r²SCAN predicts that wadsleyite (Mg2O4Si) (Imma) has a stabilisation energy of the self-trapped hole relative to the delocalised hole of 1.04 eV and a separation between the STH level and the top of the valence band of 2.48 eV.